Calculated properties

PBE run on GaH₂O₄Y [Pm, no. 6], (001) plane strained biaxially by -3% finished: longest distance from H to its first shell of neighbours = 1.026 Å, strain normal to the (001) plane = 2.623 %
PBEsol run on HTaV [Cm, no. 8], (001) plane strained biaxially by -1% finished: longest distance from H to its first shell of neighbours = 1.930 Å, strain normal to the (001) plane = 1.399 %